Crystal; Symmetry; System; Theory; Phonon-limited resistivity at 77 K by Ziman's formula [μΩ cm]
ReAl; P4/nmm; -; the Boltzmann equation for a metal (r2SCAN, scaled by Ziman's formula, with PBEsol's spin-orbit correction); 5.78
Hf3C2N; P-3m1; spin-orbit: if heavy; the Boltzmann equation for a metal (r2SCAN, scaled by Ziman's formula, with PBEsol's spin-orbit correction); 0.94
MgPt7; Fm-3m; -; the Boltzmann equation for a metal (r2SCAN, scaled by Ziman's formula, with PBEsol's spin-orbit correction); 3.26
In3Te2; R-3m; -; the Boltzmann equation for a metal (r2SCAN, scaled by Ziman's formula, with PBEsol's spin-orbit correction); 7.39
HfZr2C2; C2/m; spin-orbit: if heavy; the Boltzmann equation for a metal (r2SCAN, scaled by Ziman's formula, with PBEsol's spin-orbit correction); 2.00
Ca4MgPb3; I4/mcm; -; the Boltzmann equation for a metal (r2SCAN, scaled by Ziman's formula, with PBEsol's spin-orbit correction); 24.96
Cu2GeTe2Se; Imm2; -; the Boltzmann equation for a metal (r2SCAN, scaled by Ziman's formula, with PBEsol's spin-orbit correction); 15.77